Computed values

An O atom (bonded to 1 In and 2 Ga; 2.84 Å from the defect) at an O vacancy holding one H (charge +1; as H on metal; the missing O was bonded to 2 Ga and 1 Zn; nearest metals Ga at 1.7 Å, Zn at 2.2 Å, Ga at 2.9 Å, Ga at 3.0 Å and Zn at 3.3 Å) in a-InGaZnO (In:Ga:Zn = 1:2:1) was studied in LAK on r2SCAN geometries (remark: such values missed their lab check; a learned potential made the glass; includes a lasting rearrangement of the glass), where its electric quadrupole coupling constant C_Q of the O-17 nucleus equals 5.61 MHz. Within r2SCAN meta-GGA, an O atom (bonded to 1 Ga and 2 Zn; to 1 In, 1 Ga and 1 Zn without the defect; 2.97 Å from the defect) at interstitial H (charge -1; as a hydroxyl; nearest metals Ga at 2.3 Å, Zn at 2.4 Å, In at 2.7 Å, Zn at 2.8 Å and In at 2.9 Å) in a-InGaZnO (In:Ga:Zn = 5:1:3) (remark: such values missed their lab check; a learned potential made the glass; it may ionize in a larger cell; metals trap two of the electrons, and in HSE06 such forms are almost never as stable as charge +1; includes a lasting rearrangement of the glass) is found to have an electric quadrupole coupling constant C_Q of the O-17 nucleus of 4.35 MHz and a ηQ of 0.44. An O atom (bonded to 4 In; 3.86 Å from the defect) at an O vacancy (charge +2; the missing O was bonded to 4 In; nearest metals In at 2.2 Å, In at 2.4 Å, In at 2.7 Å, In at 2.7 Å and In at 3.3 Å) in amorphous InGaO_x (In/Ga = 3/1) was studied in LAK on r2SCAN geometries (remark: such values missed their lab check; a learned potential made the glass; includes a lasting rearrangement of the glass), where its electric quadrupole coupling constant C_Q of the O-17 nucleus equals 2.80 MHz. Within HSE06 on r2SCAN geometries, an O atom (bonded to 2 In and 1 Ga; 2.90 Å from the defect) at an O vacancy holding one H (charge -1; as H on metal; the missing O was bonded to 3 In and 1 Ga; nearest metals Ga at 1.7 Å, In at 2.0 Å, In at 2.4 Å, In at 2.7 Å and In at 2.9 Å) in amorphous InGaO_x (In/Ga = 1/1) (remark: such values missed their lab check; a learned potential made the glass; the structure isn't a minimum in HSE06; it may ionize in a larger cell; metals trap two of the electrons, and in HSE06 such forms are almost never as stable as charge +1) is found to have an electric quadrupole coupling constant C_Q of the O-17 nucleus of 5.17 MHz. Within LAK on r2SCAN geometries, an O atom (bonded to 2 In and 2 Ga at 1.93 to 2.46 Å) in amorphous InGaO_x (In/Ga = 2/1) (defect-free, quenched sample 6) (remark: such values missed their lab check; a learned potential made the glass) is found to have an electric quadrupole coupling constant C_Q of the O-17 nucleus of -4.27 MHz. Within r2SCAN meta-GGA, an O atom (bonded to 2 Ga and 1 Zn; 2.50 Å from the defect) at interstitial H (charge -1; as H on metal; nearest metals Zn at 1.6 Å, Ga at 1.8 Å, Ga at 2.9 Å, Zn at 3.1 Å and Zn at 3.2 Å) in amorphous GaZnO_x (Ga/Zn = 2/1) (remark: such values missed their lab check; a learned potential made the glass; usually not the lowest form at this charge) is found to have an electric quadrupole coupling constant C_Q of the O-17 nucleus of 5.76 MHz and a ηQ of 0.63. Within r2SCAN meta-GGA, an O atom (bonded to 2 Ga and 1 Zn; 2.51 Å from the defect) at an O vacancy holding one H (charge +1; as H on metal; the missing O was bonded to 2 Ga and 1 Zn; nearest metals Ga at 1.6 Å, Zn at 2.3 Å, Ga at 2.8 Å, Ga at 2.8 Å and Ga at 3.2 Å) in amorphous GaZnO_x (Ga/Zn = 5/1) (remark: such values missed their lab check; a learned potential made the glass) is found to have an electric quadrupole coupling constant C_Q of the O-17 nucleus of 5.57 MHz and a ηQ of 0.54. An O atom (bonded to 2 Ga and 2 Zn; to 2 Ga and 1 Zn without the defect; 3.16 Å from the defect) at an O vacancy holding one H (charge -1; as H on metal; the missing O was bonded to 2 In and 2 Zn; nearest metals In at 2.0 Å, Zn at 2.0 Å, In at 2.1 Å, Zn at 2.3 Å and Ga at 3.4 Å) in a-InGaZnO (In:Ga:Zn = 2:1:2) was studied in LAK on r2SCAN geometries (remark: such values missed their lab check; a learned potential made the glass; it may ionize in a larger cell; metals trap two of the electrons, and in HSE06 such forms are almost never as stable as charge +1), where its electric quadrupole coupling constant C_Q of the O-17 nucleus equals 3.44 MHz. An O atom (bonded to 2 In and 2 Zn; 3.86 Å from the defect) at interstitial H (charge +1; as a hydroxyl; nearest metals Zn at 2.4 Å, Ga at 2.4 Å, Zn at 2.6 Å, In at 2.7 Å and Ga at 3.3 Å) in a-InGaZnO (In:Ga:Zn = 1:1:4) was studied in LAK on r2SCAN geometries (remark: such values missed their lab check; a learned potential made the glass; includes a lasting rearrangement of the glass), where its electric quadrupole coupling constant C_Q of the O-17 nucleus equals -1.55 MHz. Within LAK on r2SCAN geometries, an O atom (bonded to 1 Ga and 2 Zn at 1.80 to 1.91 Å) in amorphous GaZnO_x (Ga/Zn = 1/1) (defect-free, quenched sample 8) (remark: such values missed their lab check; a learned potential made the glass) is found to have an electric quadrupole coupling constant C_Q of the O-17 nucleus of 4.59 MHz. Within r2SCAN meta-GGA, an O atom (bonded to 1 In and 3 Zn; 3.84 Å from the defect) at interstitial H (charge +1; as a hydroxyl; nearest metals Zn at 2.4 Å, Zn at 2.4 Å, Zn at 2.6 Å, In at 2.6 Å and In at 2.9 Å) in amorphous In-Zn oxide (In:Zn = 1:3) (remark: such values missed their lab check; a learned potential made the glass) is found to have an electric quadrupole coupling constant C_Q of the O-17 nucleus of 1.33 MHz and a ηQ of 0.62. An O atom (bonded to 3 Ga at 1.89 to 1.90 Å) in amorphous In-Ga-Zn oxide (In:Ga:Zn = 1:3:6) (defect-free, quenched sample 7) was studied in LAK on r2SCAN geometries (remark: such values missed their lab check; a learned potential made the glass), where its electric quadrupole coupling constant C_Q of the O-17 nucleus equals 5.73 MHz. An O atom (bonded to 1 Ga and 2 Zn; 3.27 Å from the defect) at an O vacancy with one H 2.1 Å away (charge -1; as H on metal; the missing O was bonded to 1 In, 1 Ga and 1 Zn; the metals nearest to the vacant site are Zn at 1.5 Å, Ga at 1.6 Å, In at 2.4 Å, Ga at 3.1 Å and Zn at 3.3 Å) in a-InGaZnO (In:Ga:Zn = 1:3:2) was studied in LAK on r2SCAN geometries (remark: such values missed their lab check; a learned potential made the glass; the structure isn't a minimum in HSE06; metals trap two of the electrons, and in HSE06 such forms are almost never as stable as charge +1; the sign means little, as η is near 1), where its electric quadrupole coupling constant C_Q of the O-17 nucleus equals 3.32 MHz. An O atom (bonded to 1 In and 3 Zn at 1.96 to 2.13 Å) in a-InGaZnO (In:Ga:Zn = 5:1:6) (defect-free, quenched sample 6) was studied in r2SCAN with semicore states (remark: such values missed their lab check; a learned potential made the glass), where its electric quadrupole coupling constant C_Q of the O-17 nucleus equals 2.49 MHz. Within r2SCAN meta-GGA, an O atom (of a hydroxyl; neighbours Zn at 1.97 Å (which has 4 O), In at 2.14 Å (6 O); H at 1.004 Å; 1.0 Å from the defect) at interstitial H (charge -1; as a hydroxyl; nearest metals Zn at 2.3 Å, In at 2.5 Å, Zn at 2.6 Å, In at 2.8 Å and In at 2.8 Å) in a-InGaZnO (In:Ga:Zn = 2:1:3) (remark: such values missed their lab check; a learned potential made the glass; it may ionize in a larger cell; metals trap two of the electrons, and in HSE06 such forms are almost never as stable as charge +1) is found to have an electric quadrupole coupling constant C_Q of the O-17 nucleus of 5.23 MHz and a ηQ of 0.14. An O atom (bonded to 2 Ga and 2 Zn; 3.86 Å from the defect) at interstitial H (charge +1; as a hydroxyl; nearest metals Zn at 2.5 Å, Ga at 2.5 Å, Zn at 2.6 Å, Zn at 2.9 Å and Zn at 3.1 Å) in amorphous GaZnO_x (Ga/Zn = 1/2) was studied in HSE06 on r2SCAN geometries (remark: such values missed their lab check; a learned potential made the glass), where its electric quadrupole coupling constant C_Q of the O-17 nucleus equals -3.46 MHz. An O atom (bonded to 3 In and 1 Zn; 3.33 Å from the defect) at interstitial H (charge -1; as a hydroxyl; nearest metals In at 2.5 Å, In at 2.7 Å, In at 2.8 Å, In at 2.8 Å and In at 3.1 Å) in amorphous In-Zn oxide (In:Zn = 1:1) was studied in HSE06 on r2SCAN geometries (remark: such values missed their lab check; a learned potential made the glass; it may ionize in a larger cell; metals trap two of the electrons, and in HSE06 such forms are almost never as stable as charge +1), where its electric quadrupole coupling constant C_Q of the O-17 nucleus equals -2.98 MHz. An O atom (bonded to 3 In and 1 Ga; 3.38 Å from the defect) at an O vacancy holding one H (charge -1; as H on metal; the missing O was bonded to 1 In, 2 Ga and 1 Zn; nearest metals Ga at 1.5 Å, Zn at 1.7 Å, In at 2.4 Å, Ga at 2.5 Å and Ga at 2.9 Å) in InGaZnO₄ in the amorphous phase was studied in r2SCAN meta-GGA (remark: such values missed their lab check; a learned potential made the glass; it may ionize in a larger cell; metals trap two of the electrons, and in HSE06 such forms are almost never as stable as charge +1), where its electric quadrupole coupling constant C_Q of the O-17 nucleus equals 2.80 MHz and its ηQ equals 0.56. Within LAK on r2SCAN geometries, an O atom (bonded to 2 In and 1 Ga; to 2 In and 2 Ga without the defect; 3.62 Å from the defect) at interstitial H (charge -1; as a hydroxyl; nearest metals Ga at 2.3 Å, Zn at 2.6 Å, In at 2.7 Å, Ga at 2.7 Å and Ga at 3.0 Å) in a-InGaZnO (In:Ga:Zn = 3:2:1) (remark: such values missed their lab check; a learned potential made the glass; it may ionize in a larger cell; metals trap two of the electrons, and in HSE06 such forms are almost never as stable as charge +1) is found to have an electric quadrupole coupling constant C_Q of the O-17 nucleus of 3.69 MHz. Within r2SCAN meta-GGA, an O atom (bonded to 3 Ga; 3.75 Å from the defect) at interstitial H (charge -1; as H on metal; nearest metals Ga at 1.7 Å, Zn at 1.8 Å, Ga at 2.8 Å, Ga at 3.0 Å and Ga at 3.1 Å) in amorphous In-Ga-Zn oxide (In:Ga:Zn = 1:4:1) (remark: such values missed their lab check; a learned potential made the glass; usually not the lowest form at this charge) is found to have an electric quadrupole coupling constant C_Q of the O-17 nucleus of 6.01 MHz and a ηQ of 0.50. Within LAK on r2SCAN geometries, an O atom (bonded to 4 In; 2.88 Å from the defect) at an O vacancy holding two H (charge +2; as one H on metal and a hydroxyl; the missing O was bonded to 3 In; nearest metals In at 2.1 Å, In at 2.1 Å, In at 2.2 Å, In at 3.0 Å and In at 3.5 Å) in a-InGaZnO (In:Ga:Zn = 4:1:1) (remark: such values missed their lab check; a learned potential made the glass; the structure isn't a minimum in HSE06) is found to have an electric quadrupole coupling constant C_Q of the O-17 nucleus of 1.87 MHz. An O atom (neighbours Ga at 1.82 Å (which has 4 O), In at 2.06 Å (6 O), In at 2.20 Å (4 O); 2.41 Å from the defect) at an O vacancy with one H 2.6 Å away (charge -1; as H on metal; the missing O was bonded to 3 In; the metals nearest to the vacant site are In at 1.5 Å, In at 2.0 Å, In at 2.3 Å, Ga at 3.1 Å and Zn at 3.2 Å) in a-InGaZnO (In:Ga:Zn = 2:3:1) was studied in HSE06 on r2SCAN geometries (remark: such values missed their lab check; a learned potential made the glass; metals trap two of the electrons, and in HSE06 such forms are almost never as stable as charge +1), where its electric quadrupole coupling constant C_Q of the O-17 nucleus equals 4.69 MHz and its ηQ equals 0.52. An O atom (neighbours In at 2.13 Å (which has 4 O), In at 2.16 Å (6 O), In at 2.19 Å (5 O); 2.75 Å from the defect) at interstitial H (charge -1; as H on metal; nearest metals In at 1.8 Å, In at 2.0 Å, In at 3.1 Å, In at 3.2 Å and In at 3.2 Å) in amorphous In2O3 was studied in r2SCAN meta-GGA (remark: such values missed their lab check; a learned potential made the glass; usually not the lowest form at this charge), where its electric quadrupole coupling constant C_Q of the O-17 nucleus equals 4.28 MHz and its ηQ equals 0.55. An O atom (bonded to 2 In and 2 Zn at 2.00 to 2.27 Å) in amorphous InZnO_x (In/Zn = 5/1) (defect-free, quenched sample 3) was studied in r2SCAN with semicore states (remark: such values missed their lab check; a learned potential made the glass), where its electric quadrupole coupling constant C_Q of the O-17 nucleus equals 3.36 MHz. Within r2SCAN meta-GGA, an O atom (bonded to 2 In and 1 Ga; to 2 In, 1 Ga and 1 Zn without the defect; 1.80 Å from the defect) at an O vacancy (charge +2; the missing O was bonded to 2 In and 1 Ga; nearest metals Ga at 1.8 Å, In at 2.0 Å, In at 2.5 Å, In at 3.4 Å and Zn at 3.5 Å) in a-InGaZnO (In:Ga:Zn = 3:1:1) (remark: such values missed their lab check; a learned potential made the glass; includes a lasting rearrangement of the glass) is found to have an electric quadrupole coupling constant C_Q of the O-17 nucleus of 5.71 MHz and a ηQ of 0.27. An O atom (bonded to 2 In, 1 Ga and 1 Zn; 3.30 Å from the defect) at two interstitial H from a split H2 (charge 0; as one H on metal and a hydroxyl; the metals nearest to either H are In at 1.7 Å, Zn at 2.5 Å, Ga at 2.6 Å, In at 2.6 Å and Ga at 3.0 Å) in a-InGaZnO (In:Ga:Zn = 2:1:1) was studied in r2SCAN meta-GGA (remark: such values missed their lab check; a learned potential made the glass; the structure isn't a minimum in HSE06), where its electric quadrupole coupling constant C_Q of the O-17 nucleus equals -0.96 MHz and its ηQ equals 0.79. An O atom (bonded to 3 Ga; 2.71 Å from the defect) at interstitial H (charge +1; as a hydroxyl; nearest metals Ga at 2.4 Å, Ga at 2.5 Å, In at 2.6 Å, Ga at 2.9 Å and In at 3.3 Å) in amorphous InGaO_x (In/Ga = 1/2) was studied in r2SCAN meta-GGA (remark: such values missed their lab check; a learned potential made the glass; includes a lasting rearrangement of the glass), where its electric quadrupole coupling constant C_Q of the O-17 nucleus equals 5.03 MHz and its ηQ equals 0.81. An O atom (bonded to 2 In and 1 Zn; 2.63 Å from the defect) at interstitial H (charge +1; as a hydroxyl; nearest metals In at 2.7 Å, In at 2.7 Å, In at 2.9 Å, Zn at 3.1 Å and In at 3.1 Å) in a-InGaZnO (In:Ga:Zn = 10:1:1) was studied in HSE06 on r2SCAN geometries (remark: such values missed their lab check; a learned potential made the glass), where its electric quadrupole coupling constant C_Q of the O-17 nucleus equals 4.09 MHz. Within HSE06 on r2SCAN geometries, an O atom (bonded to 1 In, 1 Ga and 2 Zn; 3.87 Å from the defect) at an O vacancy (charge +2; the missing O was bonded to 4 In; nearest metals In at 2.3 Å, In at 2.4 Å, In at 2.4 Å, Zn at 2.8 Å and In at 3.3 Å) in amorphous In-Ga-Zn oxide (In:Ga:Zn = 1:1:2) (remark: such values missed their lab check; a learned potential made the glass; includes a lasting rearrangement of the glass) is found to have an electric quadrupole coupling constant C_Q of the O-17 nucleus of 3.14 MHz. An O atom (bonded to 4 In; 3.84 Å from the defect) at an O vacancy holding two H (charge +2; as one H on metal and a hydroxyl; the missing O was bonded to 3 In and 1 Zn; nearest metals In at 2.1 Å, In at 2.1 Å, In at 2.6 Å, Zn at 2.9 Å and In at 3.2 Å) in amorphous InZnO_x (In/Zn = 2/1) was studied in r2SCAN meta-GGA (remark: such values missed their lab check; a learned potential made the glass; the sign means little, as η is near 1), where its electric quadrupole coupling constant C_Q of the O-17 nucleus equals -1.82 MHz and its ηQ equals 0.93. Within HSE06 on r2SCAN geometries, an O atom (bonded to 4 Zn; 3.62 Å from the defect) at interstitial H (charge -1; as a hydroxyl; nearest metals Zn at 2.4 Å, Zn at 2.4 Å, Zn at 2.6 Å, Zn at 2.8 Å and In at 2.9 Å) in amorphous In-Zn oxide (In:Zn = 1:5) (remark: such values missed their lab check; a learned potential made the glass; it may ionize in a larger cell; metals trap two of the electrons, and in HSE06 such forms are almost never as stable as charge +1) is found to have an electric quadrupole coupling constant C_Q of the O-17 nucleus of 2.38 MHz. An O atom (bonded to 4 Zn; 3.33 Å from the defect) at an O vacancy holding one H (charge -1; as H on metal; the missing O was bonded to 4 Zn; nearest metals Zn at 1.6 Å, Zn at 1.8 Å, Zn at 1.8 Å, Zn at 2.5 Å and Zn at 3.4 Å) in amorphous GaZnO_x (Ga/Zn = 1/5) was studied in HSE06 on r2SCAN geometries (remark: such values missed their lab check; a learned potential made the glass; metals trap two of the electrons, and in HSE06 such forms are almost never as stable as charge +1), where its electric quadrupole coupling constant C_Q of the O-17 nucleus equals 1.84 MHz.